LaAl2Ge2 in P-3m1, (11-20) surface, 6.5 Å film
functional: vdW-DF-C09
density of states within about 0.2 eV of the Fermi level: 0.325 states/eV per atom

monoclinic HfNbSe4 in #10, 2D form, 1-layer slab
functional: DFT-LDA
remark: doubtful
density of states within about 0.2 eV of the Fermi level: 0.454 states/eV per atom

cubic MnCoAlSi in #216
functional: r2SCAN meta-GGA
remark: doubtful
density of states within about 0.2 eV of the Fermi level: 0.614 states/eV per atom

trigonal Al2PbGeI2 in #156, 2D form, 1-layer slab
functional: LDA (VWN)
density of states within about 0.2 eV of the Fermi level: 0.340 states/eV per atom